First-principles data

formula	symmetry	case	theory	remark	electron effective mass [m_e]	experiment
trigonal ScAl6BN8	#156	-	GGA-PBEsol	-	1.20	-
tetragonal Rb2SBr4	#139	-	TASK	-	1.10	-
SrNb2O6	P-31m	-1.6% biaxial strain in the (0001) plane	HSE	-	1.38	-
MgBeSnPbP4	Aem2	-	GGA-PBEsol	doubtful: the gap is so narrow that the bands may be inverted	0.19	-
Ga4SnSb2Se	I-42m	-	HSE12s	-	0.04	-
trigonal InGa7Se7S	#156	under biaxial strain of +3% in the (0001) plane	PBEsol+D3(BJ)	doubtful: the gap is so narrow that the bands may be inverted	0.08	-
orthorhombic SrSc2O4	#40	-	r²SCAN	-	0.56	-
As2SO2	C2	+3% biaxial strain in the (001) plane	LMBJ	-	1.08	-
monoclinic C8H4N2	#14	3 GPa	r2SCAN+D3(BJ)	-	1.27	-
monoclinic BaO6Br2	#15	-	HSE	doubtful	1.23	-
PbCdSe2	P63mc	-3% uniaxial strain along [11-20]	GGA-PBEsol	-	0.25	-
rhombohedral NbSeSH	#160	-	r²SCAN	-	0.67	-
tetragonal K3Na2AuO2Te	#115	+2% biaxial strain in (001), no Poisson relaxation	HSE	-	1.01	-
rhombohedral Y2NiZnO6	#148	-	r²SCAN	-	2.38	-
monoclinic C6H8N2O2	#14	4 GPa	HSE06+D3(BJ)	-	2.09	-
TiO2	P63/mmc	-	rSCAN	-	1.04	TiO2 (anatase, I41/amd): electron mass 1 m_e (smallest effective mass, slightly oxygen-deficient)
monoclinic HgPbZnCdS4	#8	-	HSE	-	0.38	-
orthorhombic Cs2AuAs	#63	lattice parameters set to Cs2AuSb values	r²SCAN	-	0.30	-
orthorhombic GaAl3SbPAs2	#44	Imm2 ordered phase, 100% dissimilar pairs	r2SCAN+D3(BJ)	-	0.18	-
rhombohedral InAlO3	#161	-1.5% biaxial strain in (0001), no Poisson relaxation	SCAN+rVV10	-	0.33	-
monoclinic C34H16	#14	-2.25% biaxial strain in (001), no Poisson relaxation	PBEsol+D3(BJ)	-	1.26	-
monoclinic C25H23NO	#5	-	PBEsol+D3	doubtful	1.93	-
triclinic C5H9NO6S	#2	+1.5% strain applied along the [001] axis	HSE06+D3	doubtful	4.08	-
tetragonal Al4GaAs5	#82	-	PBEsol+D3	doubtful	0.31	-